Relaxed structures from a DFT study of the aqueous cleavage of the Si-N bond of Si(NH2)3-N(SiH3)2 (a cluster model of silicon nitride) by H2F3⁻; 3 further explicit waters

They can include metastable forms and fragments. Learned potentials proposed many of the starting structures.

An intermediate (3 F, 20 H, 4 N, 3 O and 3 Si atoms, charge -1, singlet), relaxed in B3LYP-D4 in a continuum of water:
33
pbc="F F F"
N 1.374 -1.14 0.192
Si 0.013 0.15 0.619
N 1.319 1.551 0.394
N -1.192 -1.368 0.821
N -1.314 1.333 1.017
Si -2.323 1.911 -0.259
Si -1.518 1.844 2.653
F -0.326 0.23 -1.043
F 0.819 -2.88 -1.898
F 0.455 -0.009 2.258
O -1.709 -2.717 -1.73
O 3.277 0.402 -1.126
O 2.434 -1.147 -3.138
H 1.697 -1.65 1.017
H -2.009 -2.089 -2.402
H 0.908 2.351 -0.092
H 1.651 1.903 1.296
H -2.061 -1.082 1.279
H -0.796 -2.117 1.396
H -1.59 2.706 -1.282
H -3.362 2.809 0.312
H -3.046 0.823 -0.972
H -2.613 2.849 2.715
H -0.308 2.497 3.222
H -1.904 0.74 3.575
H 2.167 1.243 -0.163
H -1.456 -1.798 -0.087
H 2.213 -0.671 -0.236
H 1.081 -1.844 -0.52
H -0.709 -2.786 -1.858
H 4.207 0.33 -0.869
H 1.832 -1.797 -2.697
H 2.79 -0.575 -2.393

An intermediate (3 F, 20 H, 4 N, 3 O and 3 Si atoms, charge -1, singlet), relaxed in B3LYP-D4 in a continuum of water:
33
pbc="F F F"
N 0.98 0.434 -0.824
Si -0.23 -1.049 -0.331
N 0.74 -2.119 -1.265
N 0.281 -0.658 1.407
N -1.664 -0.207 -0.863
Si -3.146 -0.464 0.025
Si -1.815 0.655 -2.366
F -1.14 -2.359 0.309
F -0.426 1.729 2.321
F 2.947 -0.038 1.126
O -0.159 2.994 0.106
O 3.199 -2.544 0.361
O 2.227 2.026 2.65
H 1.879 0.335 -0.314
H -1.031 3.111 -0.299
H 1.296 -1.789 -2.051
H 0.389 -3.058 -1.44
H -0.095 0.271 1.762
H -0.02 -1.38 2.067
H -4.045 0.673 -0.311
H -3.86 -1.712 -0.344
H -2.9 -0.453 1.485
H -1.904 2.126 -2.176
H -3.05 0.219 -3.066
H -0.644 0.362 -3.227
H 2.386 -2.557 -0.188
H 1.318 -0.561 1.479
H 0.602 1.363 -0.559
H 1.206 0.479 -1.821
H -0.332 2.543 0.985
H 3.209 -1.61 0.694
H 2.555 1.278 2.092
H 1.245 1.961 2.577
